DFT results

Compound	Symmetry	Case	Functional	Result
HfZrMoN3	P-6m2, #187	-	optB86b-vdW	DOS within ~0.4 eV of EF 0.553 states/eV per atom
TbRu2B2	I4/mmm, #139	uniaxially strained by -0.5% along [110]	PBEsol	DOS within ~0.2 eV of EF 1.662 states/eV per atom; spin polarization near the Fermi level -64.47 %; maximum local spin moment 5.957 μB; strain energy Es 0.286 meV/atom; σ (uniaxial, tension positive) -1.084 GPa
WV4C5	P-6m2	-	r2SCAN	DOS within ~0.2 eV of EF 0.883 states/eV per atom
Fe2CoSn3	Cmmm	-	SevenNet-0 (machine-learned potential)	bulk modulus B 104 GPa